Formula  Space group  System  Theory  Result
monoclinic Ta3Te5Se  Cm  at the lattice parameters of Ir3Te5Se  DFT-r2SCAN  density of states within about 0.2 eV of the Fermi level 0.553 states/eV per atom
cubic ScN  -  +4.5% biaxial strain parallel to (001)  DFT-PBE  density of states within about 0.2 eV of the Fermi level 0.018 states/eV per atom; energy relative to the unstrained cell 51.02 meV/atom; mean in-plane stress, positive in tension 14.25 GPa